First-principles data

At the HSE06@PBE level, ferroelectric LiTaO3 (R3c) shows a theoretical band gap of 5.65 eV. In the lab, LiTaO3 (R3c) shows a band gap of 4.6 eV. According to PBEsol, a sheet of InSe (+2.4% uniaxial strain in its plane, at right angles to a shortest lattice vector) has an electron affinity of 4.70 eV. At the PBE level, Cd2MnTe4Zn (Cm) (+2% strain applied along the [100] axis) shows a volume of 34.1 Å³ per atom. At the PET-OMat-S (machine-learned potential) level, NaSb (P4/mmm) (remark: without LO-TO splitting) shows a top optical phonon of 172 cm⁻¹.